| crystal | symmetry | theory | formation energy [eV per atom] |
|---|---|---|---|
| Y2Sc2As3S | Cmmm | PBEsol | -1.62 |